CaCu2O4Sb2Se2 (C2/m)
functional: rMS-RPBEl
density of states within about 0.4 eV of the Fermi level: 0.346 states/eV per atom